DFT results

[PBEsol] ZrTiSi2 (space group Pmc2_1), periodic 4/4 multilayer: density = 5.078 g/cm³, mean distance to the nearest neighbour = 2.525 Å, lattice constant a = 3.701 Å, lattice constant b = 10.24 Å, lattice constant c = 6.740 Å, mean distance from Ti to its 7 nearest neighbours = 2.643 Å